DFT results

BiCuBa2O6 (I4/mmm), Au_Cu defect, sublattice concentration 1/4 by HSEsol => calculated energy of the lowest unoccupied state relative to the highest occupied state 0.130 eV
In2YbO4 (R-3m) by PET-OMat-S (machine-learned potential) => mean atomic volume 15 Å³/atom